| compound | space group | system | method | remark | result | lab value |
|---|---|---|---|---|---|---|
| tetragonal MgNiAu<sub>6</sub> | #123 | neutral Au-on-Ni antisite defect (AuNi), 32-atom supercell | r²SCAN | - | near-Fermi-level density of states (DOS, window half-width ≈ 0.4 eV) 0.394 states/eV per atom | - |
| orthorhombic SrTe<sub>2</sub> | #62 | neutral Te vacancy (VTe) (8-fold site), in the strontium-rich limit, using a cell of 24 atoms | SevenNet-l3i5 (machine-learned potential) | - | ΔE<sub>f</sub> -1.34 eV | - |
| monoclinic Mg<sub>2</sub>ZrO<sub>4</sub> | #12 | (010)-oriented surface, 5.0 Å slab | rigid-ion Morse (force field) | - | surface energy 1.90 J/m^2 | - |
| orthorhombic Mg<sub>4</sub>Ag<sub>2</sub>InGaS<sub>8</sub> | #38 | - | GGA-PBEsol | - | ν (Hill average) 0.367; polycrystalline longitudinal elastic wave velocity v<sub>l</sub> 4.956 km s⁻¹; S-wave velocity of the polycrystalline material 2.273 km s⁻¹; Θ<sub>D</sub> (elastic) 270.5 K | - |
| Sc<sub>6</sub>Ag<sub>5</sub>Sn | - | (001) slab, ~7 Å slab cut parallel to {110} of the cubic parent structure, with Cu occupying the outermost Ag sites | HSEsol | doubtful | near-Fermi-level density of states (DOS, window half-width ≈ 0.2 eV) 0.788 states/eV per atom | - |
| trigonal TaSi<sub>3</sub>C<sub>4</sub> | #156 | B-for-C substitution (BC) (site 3 of 4), 1/16 substitution | GGA-PBEsol | doubtful: the average over energy may be far from the value at the Fermi level itself, and can even change the other way | near-Fermi-level density of states (DOS, window half-width ≈ 0.4 eV) 0.225 states/eV per atom | - |
| AgAlS2 | P3m1 | Sb substituting for Al, 1 in 9 | RS-DDH | - | calculated widest DOS gap near the Fermi level E<sub>F</sub> 1.881 eV; calculated ε(lowest unoccupied) − ε(highest occupied) 1.881 eV | undoped AgAlS2 (chalcopyrite, I-42d): band gap 3.13 eV |
| rhombohedral Nb<sub>3</sub>V<sub>3</sub>Pt<sub>2</sub> | #155 | (10-10)-oriented surface, 10.1 Å slab | N12 | doubtful: it includes the strain energy of another functional's geometry | surface energy 2.77 J/m^2 | - |
| A15 V<sub>3</sub>Ge | #223 | Mo-for-vanadium substitution (Mo<sub>V</sub>), 8.33% Mo-doped | r²SCAN | - | a 4.753 angstrom; average nearest-neighbor distance at the 14-coordinate dopant site 2.772 angstrom; relative variation of the volume per atom 1.083 % | - |
| Sc6Sb3AsSe2 | C2/m | neutral Se-on-Sc antisite (site 1 of 2), 36-atom cell | GGA-PBEsol | - | near-Fermi-level density of states (DOS, window half-width ≈ 0.4 eV) 0.417 states/eV per atom | - |
| cubic KNa<sub>2</sub>Sb | #225 | (110)-oriented surface, 8.2 Å slab | LDA (VWN) | doubtful: it includes the strain energy of another functional's geometry | surface energy 0.46 J/m^2 | - |
| hexagonal ZrPdAg | #194 | (10-10)-oriented surface, 12.3 Å slab | rev-vdW-DF2 | doubtful: it includes the strain energy of another functional's geometry | surface energy 2.02 J/m^2 | - |
| Na2TiTeO6 | R-3 | (11-20) surface, 5.4 Å film | r2SCAN+D3(BJ)-ATM | - | calculated E<sub>g</sub> (direct) 2.962 eV | - |
| orthorhombic K<sub>2</sub>AuSb | #63 | neutral K interstitial (K<sub>i</sub>), 32-atom cell, chemical potentials of the pure elements | GGA-PBEsol | doubtful | ΔE<sub>f</sub> 1.23 eV | - |
| ZrTi4Mn | C2/m | - | SevenNet-l3i5 (machine-learned potential) | doubtful: it relaxed to a cell whose proportions differ from the given one's by over 8% | K<sub>0</sub> 119 GPa | - |
| Ag4Zn | C2/m | Cd substituting for Ag, 1 in 24 | r²SCAN | - | a 9.121 angstrom; lattice constant b 4.065 angstrom; cell parameter along the c axis 6.447 angstrom; average nearest-neighbor distance at the 12-coordinate dopant site 2.898 angstrom; relative variation of the volume per atom 0.618 % | - |
| triclinic Al<sub>3</sub>PAsSb | #1 | - | HSE06+SOC | - | calculated widest DOS gap near the Fermi level E<sub>F</sub> 1.185 eV; calculated ε(lowest unoccupied) − ε(highest occupied) 1.185 eV | - |
| IrCo2Ni2Al5 | P4mm | neutral Co-on-Ir antisite, 40-atom cell | r²SCAN | - | near-Fermi-level density of states (DOS, window half-width ≈ 0.4 eV) 0.342 states/eV per atom; spin polarization near the Fermi level 20.12 %; cell spin magnetic moment 6.123 μB; max. atomic spin moment m<sub>s</sub> 0.825 μB | - |
| rhombohedral Be<sub>3</sub>ZnTe<sub>3</sub>S | #160 | - | HSE | - | ΔH<sub>f</sub> -0.58 eV atom⁻¹ | - |
| rhombohedral InGa<sub>4</sub>N<sub>2</sub>As<sub>3</sub> | #160 | - | GGA-PBEsol | without LO-TO splitting | highest-frequency Γ mode without LO–TO splitting 604 cm⁻¹ | - |
| triclinic Hf<sub>3</sub>Ta<sub>2</sub>NbC<sub>6</sub> | #2 | neutral Hf vacancy (VHf) (site 1 of 2), 24-atom supercell | r²SCAN | - | near-Fermi-level density of states (DOS, window half-width ≈ 0.4 eV) 0.199 states/eV per atom | - |
| monoclinic TaW<sub>3</sub>S<sub>5</sub>Se<sub>3</sub> | #8 | neutral S vacancy (VS) (site 5 of 5), 24-atom cell, chemical potentials of the pure elements | MS-PBEl | doubtful: it includes the strain energy of another functional's geometry | ΔE<sub>f</sub> 3.10 eV | - |
| cubic uranium antimonide | #221 | (110)-oriented surface, 15.6 Å slab | LDA | - | near-Fermi-level density of states (DOS, window half-width ≈ 0.2 eV) 3.329 states/eV per atom; spin polarization near the Fermi level 79.73 %; max. atomic spin moment m<sub>s</sub> 2.398 μB | - |
| tetragonal TiMo<sub>7</sub> | #123 | - | SG4 | - | near-Fermi-level density of states (DOS, window half-width ≈ 0.4 eV) 0.551 states/eV per atom | - |
| La3Rh2C2N3 | I4/mmm | - | r2SCAN+D3(BJ) | - | near-Fermi-level density of states (DOS, window half-width ≈ 0.4 eV) 0.263 states/eV per atom | - |
| cubic calcium fluoride | #225 | Cr-for-Ca substitution (CrCa), 1/8 substitution | GGA-PBEsol | - | substitution energy E<sub>sub</sub> 6.23 eV | - |
| CuAu-ordered copper indium sulfide | #115 | Na-for-In substitution (NaIn), 1/8 substitution | HSE | doubtful: it includes the strain energy of another functional's geometry | substitution energy E<sub>sub</sub> 1.77 eV | - |
| Ba2TiNbO6 | Fm-3m | Pt substituting for Ti, 1 in 4 | PBEsol+DMFT | - | largest persistent d-electron local moment in the paramagnet 0.149 μB; maximum instantaneous local moment of a d shell 1.414 μB | - |
| tetragonal VRuCoGa | #99 | (110)-oriented surface, 6.3 Å slab | rev-vdW-DF2 | - | net magnetic moment μ 0.00 Bohr magnetons per atom | - |
| monoclinic BaSeS | #9 | - | GGA-PBEsol | - | ΔH<sub>f</sub> -1.43 eV atom⁻¹ | - |
| trigonal Mg<sub>4</sub>Zn<sub>3</sub>NiO<sub>8</sub> | #156 | - | rigid-ion Morse (force field) | - | elastic stiffness constant C<sub>44</sub> 40.82 GPa; largest normal-mode wavenumber at the simulation cell's Brillouin-zone center 639.7 cm⁻¹; ν (Hill average) 0.384; polycrystalline longitudinal elastic wave velocity v<sub>l</sub> 6.494 km s⁻¹; S-wave velocity of the polycrystalline material 2.815 km s⁻¹; Θ<sub>D</sub> (elastic) 415.0 K | - |
| trigonal Cd<sub>2</sub>Zn<sub>4</sub>S<sub>3</sub>Te<sub>3</sub> | #156 | neutral Te vacancy (VTe) (site 3 of 3), 48-atom cell, chemical potentials of the pure elements | vdW-DF3-opt2 | doubtful: it includes the strain energy of another functional's geometry | ΔE<sub>f</sub> 2.94 eV | - |